Simulation summary

clean Si(100)-p(2×2) asymmetric-dimer surface after addition of 13.5 F/nm², one impact of a neutral 15 eV Ar atom, incident along the normal, aimed at a point 0.1 Å from the highest atom, which is F, on a line that passes 0.10 Å from F 1.0 Å above the top and 1.01 Å from Si 0.2 Å below the top, slab at 0 K by r2SCAN molecular dynamics (remark: the total energy wasn't well conserved; one trajectory, not a mean) => energy of the most energetic Si recoil in the target 1.52 eV, energy of the most energetic F recoil in the target 9.78 eV